Computed values

[DFT-PBEsol] Cu (Fm-3m), Ta migration by the vacancy mechanism, path: the lowest for long-range travel, on Cu's site, paired with a vacancy of Cu: activation energy for migration = 0.75 eV
[DFT (r2SCAN)] Al vacancy on Al-terminated L12 Al3Lu(110), ideal cut, lowest-energy termination (remark: this method missed its lab check on pure metals' adatoms; a lower path may exist; this ideal face wouldn't be stable in equilibrium): diffusion barrier E_m perpendicular to [001] = 1.54 eV, sum of formation and migration energies for diffusion across [001], stoichiometric composition at 300 °C = 1.86 eV
[DFT-PBEsol] MgO (Fm-3m), As migration by the interstitial mechanism, path: the lowest for long-range travel, charge -1 (remark: not checked against measurements): activation energy for migration = 0.94 eV, migration volume ΔV_m = ∂E_m/∂P = 3.6 Å³, rate of change of the diffusion barrier with equibiaxial tensile strain in the (001) plane, lowest value over orientations = -166 meV/%, strain derivative of the migration barrier for biaxial strain in the (001) plane (tensile positive), maximum over orientations = 9 meV/%, smallest signed change in migration barrier per unit tensile strain over all orientations, uniaxial stress along [110] = -163 meV/%, upper limit over orientations of the slope of hopping barrier versus tensile strain, uniaxial loading along [110] = 7 meV/%
[optB86b-vdW on r²SCAN geometries] TiAl3 (titanium trialuminide) (#139), sodium diffusion via vacancies, on Al's site, paired with a vacancy of Al (remark: not checked against measurements; an upper bound; activation energies built on it missed their lab check): migration barrier within the (001) plane = 0.95 eV, upper bound on the migration barrier for three-dimensional diffusion = 1.41 eV, highest saddle-point energy for solute jumps, relative to the most stable solute–vacancy pair = 0.20 eV